DFT results

HSE predicts that SiC3 in P-4m2 has a calculated energy band gap of 2.3 eV.